Computed values

O3RaTa in Pm-3m, (211) facet | DFT-r2SCAN | surface energy: 1.37 J/m2
Bi4Pb3Pd3 in P4/m, slab: large | DFT-r2SCAN (remark: +0.21 eV on another face) | adsorption energy of H by r2SCAN: -0.10 eV